Br6 K5 Rb1 (Cm) was studied in DFT-HSE06, where its VRH shear modulus G equals 7.00 GPa, its Hill-averaged Young's modulus equals 17.94 GPa, its RbBr–KBr mixing energy (R3m endmembers as reference) equals 0.694 meV/atom, its ν (Hill average) equals 0.281, its aggregate compressional wave velocity V<sub>P</sub> equals 2.884 km/s and its isotropic aggregate V<sub>S</sub> equals 1.591 km/s.
As1 C3 Ti4 (P6<sub>3</sub>/mmc) was studied in DFT-PBEsol, where its incompressibility equals 213 GPa.
Within DFT-PBEsol, the (11-20) surface of SrCu (R-3m) (8.5 Å film) (remark: doubtful) is found to have a density of states within about 0.2 eV of the Fermi energy of 0.526 states/eV per atom.
Neutral antisite Br on the Mn sublattice (Br<sub>Mn</sub>) in Br1 Cl2 Mn1 Rb1 (I4/mcm) (supercell size: 40 atoms, reference: pure elements) was studied in r2SCAN+rVV10, where its formation energy E<sub>f</sub> equals 5.36 eV.
A neutral missing Ga atom (v<sub>Ga</sub>) (site 4 of 4) in As2 Ga3 Sb1 (R3) (24-site supercell) was studied in DFT-PBEsol (remark: doubtful), where its total magnetic moment per cell equals 0.132 μB and its maximum atom-resolved spin moment equals 0.013 μB.
Within DFT-PBEsol, neutral antisite Y on the Pt sublattice (Y<sub>Pt</sub>) in Pt2 Rh1 Y1 (P4/mmm) (32-site supercell) is found to have a density of states within about 0.4 eV of the Fermi energy of 0.727 states/eV per atom.
O3 Pb1 Ru1 (P2<sub>1</sub>/m) was studied in HSE06+D3, where its lattice parameter along the a axis equals 6.614 Å, its unit-cell parameter b equals 3.146 Å, its unit-cell parameter c equals 6.597 Å, its density ρ equals 9.010 g/cm³, its mean nearest-neighbour (NN) spacing equals 2.033 Å and its conventional-cell β equals 106.9 degrees.
A (001) film of Rb2HgGeSe4 (about 14 Å thick (on the ordered crystal's own axes)) was studied in N12, where its work function Φ equals 4.95 eV.